We ran optB88-vdW on rev-vdW-DF2 geometries on an ordered monolayer of the phosphonic acid C18H39O3P (R-PO(OH)2 → RPO3H* + ½ H2, R = octadecyl) on bare (111)-oriented rhodium surface (molecular coverage 4.02 nm⁻², 1 per periodic cell) (remark: not checked against measurements) and found that its monolayer formation energy per molecule from the uncoated substrate and the vapor (negative values favorable) is -3.68 eV. When a cadmium atom occupying a gallium lattice site neighboring a magnesium atom occupying a gallium lattice site (Cd(Ga)–Mg(Ga)) in wurtzite GaN (P63mc) (charge 0, spin 1, about Cs symmetry, nucleus: Cd with 4 N at 2.12 to 2.21 Å, part of the defect, 2.21 Å from the atom with the most spin) is calculated with hybrid DFT (HSE06) (remark: the isotropic part lacks core polarization), the A_iso(¹¹¹Cd) is 461 MHz and the axial hyperfine parameter b of ¹¹¹Cd (defined by A∥ = a + 2b) is 22.4 MHz. When a C atom (bonded to 3 H and N) of intact adsorbed HNEtMe on p(2×2)-O/Ir(111) (0.25 ML, fcc hollow) (surface coverage 0.98 nm⁻²) is calculated with RPBE ΔSCF on r2SCAN+rVV10 geometries (remark: not checked against measurements), the core-level C 1s binding-energy shift (relative to C bonded to 3 H and N in gaseous HNEtMe, after adding the adsorbate-free surface's work function) is -0.54 eV. We ran a mean-field microkinetic model on rev-vdW-DF2 (worse than guessing on published processes) on thermal ALD of Cu on Cu(111) from [CuCl]3, then SiH4 (doses: 10 Pa for 2 s then 100 Pa for 10 s, with 5 s purges) (remark: this model missed its lab check; growth may be false or begin too cold, as the functionals may put it too far downhill; some by-products' volatility is assumed; unlimited, CVD-like growth from an endless supply of gas; growth counts as unlimited only by its amount, and may be saturated) and found that its net growth per cycle (GPC) of Cu at 200 °C is 36 atoms/nm², its net growth per cycle (GPC) of Cu at 300 °C is 42 atoms/nm² and its net growth per cycle (GPC) of Cu at 400 °C is 41 atoms/nm². We ran LAK on r2SCAN geometries on a Zn atom (neighbours O at 1.92, 1.95, 2.02 and 2.17 Å; nearest metal Ga at 2.75 Å; 2.46 Å from the defect) at interstitial H (charge +1; as a hydroxyl; nearest metals Zn at 2.5 Å, Zn at 2.5 Å, In at 2.7 Å, In at 2.7 Å and In at 2.7 Å) in amorphous oxide with a metal composition of In:Ga:Zn = 1:1:2 (remark: such values missed their lab check; a learned potential made the glass; includes a lasting rearrangement of the glass) and found that its ⁶⁷Zn C_Q is 35.0 MHz and its EFG asymmetry parameter η is 0.53. We ran DFT-LDA on polar orthorhombic (Pca21) ZrO2 with Ca on 6.25% of the cation sites and Mo on 6.25% of the cation sites (stress-free, one quasi-random Zr28Ca2Mo2O64 cell) and found that its mean static relative permittivity at constant strain is 26.9, its static dielectric constant along the long a axis at fixed strain is 22.7, its constant-strain static dielectric constant, b-axis component is 29.0 and its static dielectric constant parallel to the polarization axis c at constant strain is 29.0. When the reaction Si-O + H2S → Si-SH + H-O of one molecule with one Si-O bond in phosphosilicate glass (P/Si molar ratio 0.125, simulated as Si32P4O74) (lowest of all such bonds tested) is calculated with r2SCAN+rVV10 (remark: barely checked against measurements; the glass is a bond-switching model; probably about 0.2 eV too low, to judge by coupled cluster on molecules), the reaction barrier measured from the free molecule and the empty glass is 1.02 eV. When an F atom (bonded to Hf of the surface) of intact adsorbed ClF3 on fluorinated m-HfO2(-111) at a coverage of 18.3 F atoms nm⁻² (surface coverage 0.76 nm⁻²) is calculated with PBEsol ΔSCF on r2SCAN+rVV10 geometries (remark: not checked against measurements; the surface is metastable, as it has a lower form; partly dissociated, with a bond stretched by over 18%; a bond of the surface opens), the F 1s BE relative to that of F bound to Cl in ClF3 vapor (1.71 Å from the adjacent heavy atom) is -0.83 eV. We ran DFT (r2SCAN) on (111) cleavage with Ni replacing Au atoms at the fracture plane in Au (Fm-3m) (Γ_Ni = 3.39 nm⁻² (1 per 4 primitive 2D cells), cell charge q = 0, cleaved between atomic planes spaced by 2.38 Å) and found that its decohesion energy for complete rigid separation is 2.140 J/m². When a tellurium atom occupying an arsenic lattice site (Te(As)) in CuAu-I ordered GaInAs2 (P-4m2) (In and Ga in alternate (001) planes (the real alloy is mostly random), charge +1, atom: Ga with 3 As at 2.44 to 2.45 Å and 1 Te at 2.73 Å, 2.7 Å from the defect) is calculated with r2SCAN ΔSCF (remark: such values missed their lab check, which had only other elements; one k-point can split like atoms by about 0.3 eV), the Ga 2p core-electron binding energy shift (ΔCEBE) relative to the pristine lattice is 0.44 eV, the Ga 2p initial-state CLS vs. defect-free bulk is 0.44 eV and the final-state relaxation contribution to the Ga 2p BE shift from the perfect-lattice value is 0.00 eV. When a nitrogen atom occupying an oxygen lattice site (N(O)) in anatase (TiO2) (net spin moment: 1 μB for charge +2, 0 μB for charge +1, metastable defect configuration for charge +2) is calculated with HISS (remark: one charge is never the lowest (negative U); the host also self-traps holes; such values missed their lab check), the vertical emission energy for radiative hole capture at charge state +1 is 1.58 eV and the vertical photoionisation energy for hole release from charge state +2 is 4.44 eV. We ran r2SCAN+rVV10 on an N atom (in C3H8N; bonded to 2 C, and to 2 Mo of the surface) of reacted Hf(NEtMe)4 (split into C9H24HfN3 (on Mo and O) and C3H8N (on Mo)) on Mo(110) surface with a 1/2 ML (2×1) oxygen overlayer in threefold sites (surface coverage 0.55 nm⁻²) (remark: other products may be lower) and found that its shortest N-C bond distance is 1.46 Å, its longest N–C bond length is 1.48 Å, its minimum N–Mo bond distance to the substrate is 2.14 Å, its longest N–Mo(surf) bond length is 2.21 Å and its vertical distance above the highest heavy atom of the adsorbate-free surface is 0.7 Å. When a Cl atom (in Cl4Si2; bonded to Si) of the adsorbed product of the step O-H* + O-Si(SiCl3)Cl2* → (O)2Si(SiCl3)Cl* + HCl (earlier: Si2Cl6 binds at O-H and loses Cl as HCl; SiCl3 = trichlorosilyl) on (0001)-oriented α-Al2O3 with its surface hydroxylated to 15.3 bridging OH per nm² (surface coverage 0.73 nm⁻²) is calculated with r2SCAN+rVV10 (remark: the product may have lower forms), the d_Cl-Si is 2.09 Å and the vertical distance above the highest heavy atom of the adsorbate-free surface is 2.5 Å. When an O atom (neighbours Ga at 1.89 Å (which has 5 O), Zn at 2.02 Å (4 O), In at 2.04 Å (5 O)) in low-density a-InGaZnO4 (ρ = 5.53 g/cm³) (pristine structure from quench run 7, 1 eV line broadening, absolute energy scale set by the measured peak of ZnO) is calculated with r2SCAN with half a core hole (remark: not checked against measurements; a learned potential made the glass), the maximum cross-section σ_max of the 1st of 3 O K-edge absorption peaks is 1.08 Mb, the maximum cross-section σ_max of O K-edge absorption peak 2 of 3 is 0.79 Mb and the O K-edge XANES peak cross-section (peak 3 of 3) is 0.82 Mb. We ran DFT (r2SCAN) on (10-10) cleavage with Si replacing Al atoms at the fracture plane in AlN (P63mc) (wurtzite phase, Si areal density 1.62 nm⁻², i.e. 1 per 4 in-plane primitive cells, no net charge, cleavage between atomic layers separated by 1.79 Å, mixed Al/N termination on each side) and found that its rigid-body separation energy E_sep at a crack opening of 0.25 Å is 0.565 J/m², its rigid-body separation energy E_sep at a crack opening of 0.4 Å is 1.158 J/m², its rigid-body separation energy E_sep at a crack opening of 0.45 Å is 1.359 J/m², its rigid-body separation energy E_sep at a crack opening of 0.65 Å is 2.129 J/m², its rigid-body separation energy E_sep at a crack opening of 0.9 Å is 2.957 J/m² and its rigid-body separation energy E_sep at a crack opening of 1.4 Å is 4.098 J/m². When an O vacancy near the interface of orthorhombic HfO2(100) on amorphous Al2O3 (at a depth of 1.3 Å in amorphous Al2O3 from interface 1, 3-fold coordinated by Al) is calculated with hybrid DFT (HSE06) (remark: one site in one model; a metastable level; this method missed its lab check; includes rebonding), the vertical transition level ε_v(+1 → 0) above the orthorhombic HfO2 valence band maximum is 5.09 eV, the reorganisation energy released in charge state 0 after vertical charge transition from +1 is 1.77 eV, the vertical transition level ε_v(0 → +1) above the orthorhombic HfO2 valence band maximum is 1.35 eV, the reorganisation energy released in charge state +1 after vertical charge transition from 0 is 1.97 eV and the total mass-weighted displacement, +1/0 is 6.5 amu^½ Å. When a lithium atom occupying an yttrium lattice site (Li(Y)) in trigonal YOF (chemical potentials referenced to the elemental phases) is calculated with rev-vdW-DF2 with HSE06 band edges (remark: not checked against measurements), the formation energy with the Fermi level at midgap is 5.50 eV and the ground-state defect charge for E_F − E_V = E_g/2 is -2 e. When Pt on C's site in C (Fd-3m) (charge +1, spin 1/2, about C3v symmetry, nucleus: C with 3 C at 1.50 Å and 1 Pt at 1.86 Å, with the most spin) is calculated with DD-PBE0 on HSE06 geometries, the ¹³C Fermi contact term a is 51.1 MHz, the b(¹³C) (where A∥ = a + 2b) is 44.6 MHz and the integrated spin magnetization in the atom's Voronoi volume is 0.347 electrons. We ran DFT (r2SCAN) on interstitial F next to interstitial H in CaF2 (Fm-3m) (charge 0, C3v symmetry, local vibrational mode: the 2nd highest of 4, a bend or wag of H across its bond to F, 2-fold degenerate) and found that its deuterium isotopic shift Δν in the harmonic approximation (D substituted for the defect H) is -329.1 cm⁻¹ and its ratio of harmonic wavenumbers before and after replacing the H atom in the defect with deuterium is 1.396. When a vacancy on the oxygen sublattice (V(O)) in rhombohedral AlLaO3 (N↑ − N↓ equivalent to 1 μB at q = +1 and 0 μB at q = 0) is calculated with hybrid DFT (HSE06) (remark: such energies were too low in their lab check), the photon energy of vertical emission on electron capture at charge +1, if radiative is 0.53 eV, the vertical absorption energy for exciting an electron from the defect at charge 0 to the conduction band is 2.63 eV, the vertical emission energy for radiative hole capture at charge state 0 is 2.84 eV and the vertical photoionisation energy for hole release from charge state +1 is 4.93 eV. We ran RPBE on r2SCAN geometries on copper at a substitutional site (Cu(Ag)) in Ag (Fm-3m) (remark: not checked against measurements) and found that its heat of solution of Cu from bulk copper is 0.35 eV. When the fifth transition state in the aqueous cleavage of the Si-N bond of Si(OSiH3)(NH2)2-NHSiH3 (a cluster model of silicon oxynitride) by HF with H3PO4 (3 further explicit waters, etchant at 1 mol/L, its parts already together, associative path; at this point: Si-N breaks) is calculated with ωB97M-V/SMD//B3LYP-D4, the bond order (Wiberg) of the Si–N linkage to the departing fragment is 0.05, the intrinsic atomic orbital (IAO) charge on the Si center is 1.90 e and the IAO atomic charge on the departing N atom is -1.03 e. When the etch step *ZrF4 + HCl(g) → *ZrF4-Cl + H (on 1 O), where Cl is shared with Zr (HCl splitting its H-Cl bond) on fluorinated m-ZrO2(-111) at 18.0 F/nm² (Zr site with starting neighbours O 1.97, O 1.99, O 2.24, F 2.02, F 2.07, F 2.16, F 2.36 Å, cell area 1.33 nm²) is calculated with HSE06-D3(BJ)//r2SCAN+rVV10 (remark: the surface is metastable, as it has a lower form), the computed electronic gap of the starting thin slab model, counting surface states is 5.85 eV, the energy of the highest occupied state of the initial slab, referenced to vacuum is -10.49 eV and the LUMO level of the slab before the etch step (E_vac = 0) is -4.64 eV. We ran harmonic transition-state theory on r2SCAN+rVV10//rev-vdW-DF2 on the elementary step acac* + HCOOH* -> Hacac* + HCOO* on the Pt(111) surface (Hacac: acetylacetone (enol), acac: acetylacetonate) (remark: the same calculation in rev-vdW-DF2 missed its lab check on barriers) and found that its lg(k_f/s⁻¹) at 200 °C, site-normalised, unit coverages is 12.3, its lg(k_f/s⁻¹) at 300 °C, site-normalised, unit coverages is 12.3, its lg(k_f/s⁻¹) at 400 °C, site-normalised, unit coverages is 12.3 and its log10 of the backward rate constant in site⁻¹ s⁻¹ at 300 °C and unit coverages is 9.5. When the reactant complex of the gas-phase abstraction RuH2(PF3)4 + NH2 → RuH(PF3)4 + NH3 (doublet) is calculated with ωB97M-V//ωB97X-D3(BJ) (remark: not checked against measurements), the ΔH_298 with respect to the isolated reactants is -12.8 kJ mol⁻¹. When the gas-phase ion-pair formation e⁻ + Pt(C2Me2)(CO)2 → Pt(C2Me2)(CO)⁻ + CO⁺ + e⁻ (C2Me2: 2-butyne) is calculated with B2GP-PLYP-D3(BJ)//ωB97X-D3(BJ) (remark: not checked against measurements), the 0 K thermochemical limit for the reaction is 14.72 eV. When the recoil ejection of TiCl4 from the surface of clean TiN(100) after replacing N with 3 Cl at 2.8 nm⁻² (single trajectory, E_recoil = 8.415 eV, TiCl4 with its bridging ligands kicked collectively along the outward normal, 1 Ti–N + 4 Cl–Ti bonds to the surface, Ti depth 0.48 Å below the top atom, cell area 0.71 nm², 0 K) is calculated with r2SCAN molecular dynamics, the largest substrate-atom displacement u_max at the instant the emitted TiCl4 gets clear is 1.50 Å. We ran DFT (r2SCAN) on an O atom (bonded to 1 In and 2 Ga at 1.83 to 2.21 Å) in amorphous In-Ga-Zn oxide (In:Ga:Zn = 1:4:1) (defect-free, quenched sample 4) (remark: such values missed their lab check; a learned potential made the glass) and found that its C_Q(¹⁷O) is 5.46 MHz and its EFG asymmetry parameter η is 0.40. We ran RPBE//rev-vdW-DF2 on the reaction SiBr3N(CH3)2* → N(CH3)2* + SiBr3* on Mo/Si-terminated tetragonal MoSi2(110) (remark: an adsorbate has partly split; only an estimate, as no saddle converged) and found that its activation energy from the adsorbed reactant is 1.11 eV. When the reaction Mg* + 2 Cl* + 2 CNCH3(g) → Mg vacancy + MgCl2(CNCH3)2(g) at a top Mg atom (originally bonded to 5 Cl) on (10-14) MgCl2 (cell area 1.56 nm²) is calculated with RPBE//r2SCAN+rVV10 (remark: not checked against measurements), the ΔE_overall per atom removed is 0.48 eV. We ran PBEsol on r2SCAN geometries on V migration by the vacancy mechanism in RuAl (Pm-3m) (starting from V on Ru's site and a vacancy of Ru, whose lowest pair has V moved to Al's site, rich limits set by the pure elements or spontaneous vacancies, ignoring other compounds) (remark: the same calculation in r2SCAN missed its lab check; an upper bound; diffusion in real samples may be far faster) and found that its diffusion activation energy at the equilibrium vacancy concentration under Ru-rich conditions is 3.43 eV and its diffusion activation energy at the equilibrium vacancy concentration under Al-rich conditions is 2.17 eV. When a platinum atom occupying a lead lattice site (Pt(Pb)) in TiZrPb2O6 (R3m) (at the 3a Wyckoff position, CN = 9 (O), d_avg = 2.77 Å, Δμ_i = 0 for all exchanged species, referenced to the pure elements) is calculated with r2SCAN with HSE06 band edges (remark: not checked against measurements), the formation energy with the Fermi level at midgap is 2.72 eV and the ground-state defect charge for E_F − E_V = E_g/2 is 0.00 e.